{"formula": "Ga2AlP2As", "sg": "I-4m2", "case": "-1.5% biaxial strain in the (001) plane", "xc": "DFT-LDA", "energy relative to the unstrained structure [meV atom⁻¹]": 4.053, "average in-plane stress (tensile positive) [GPa]": -2.082}
{"formula": "GaGeP", "sg": "P3m1", "case": "+1.5% shear strain between [0001] and [11-20]", "xc": "DFT (PBEsol)", "energy relative to the unstrained structure [meV atom⁻¹]": 0.676, "shear stress [GPa]": 0.686}
{"formula": "KTlI₂", "sg": "R3m, No. 160", "case": "+4.5% uniaxial strain along [11-20]", "xc": "DFT (PBEsol)", "energy relative to the unstrained structure [meV atom⁻¹]": 2.446, "uniaxial stress (tension positive) [GPa]": 0.414}
{"formula": "distrontium germanide (Sr₂Ge)", "sg": "Fm-3m, No. 225", "case": "-0.5% uniaxial strain along [111]", "xc": "SevenNet-0 (machine-learned potential)", "energy relative to the unstrained structure [meV atom⁻¹]": 0.039, "uniaxial stress (tension positive) [GPa]": -0.066}